Calculated properties

## cadmium telluride (100)/monoclinic zirconia(11-1) heterostructure
r2SCAN+rVV10 with HSE06 band edges results
valence offset (film less substrate): 3.17 eV
conduction offset (film less substrate): -0.738 eV

## Fddd BaAu2P4(001) on Fm-3m LuN(100)
r2SCAN+rVV10 results
shortest distance across: 1.75 Å

## β-Ga2O3/β-AlGa0.5In0.5O3 heterostructure, (−201) orientation, at the in-plane lattice constant of β-AlGa0.5In0.5O3
a dielectric-dependent hybrid + SOC results
electron barrier from the first layer into the second: 0.408 eV
calculated first layer's gap: 4.87 eV
calculated second layer's gap: 5.14 eV

## film of zinc telluride (110) on lanthanum yttrium oxide (001)
r2SCAN+rVV10 results
work of separation: 1.24 J/m²
shortest distance across: 1.94 Å